Calculations on Tb₂IrZn (P2₁/m, #11) with r²SCAN yield an unscreened plasma frequency ω_p from the r²SCAN functional of 3.57 eV, a r2SCAN resistivity of a square wire of width 8 nm at 300 K of 47.0 μΩ-cm, a r2SCAN electron-phonon resistivity at 77 K in the Ziman approximation of 9.84 μΩ-cm, a Drude momentum relaxation time at T = 300 K calculated with r²SCAN of 8.2 fs, a r2SCAN phonon-limited TCR at 300 K of 0.344 % per K and an electrical resistivity anisotropy ratio (max/min) of 2.08.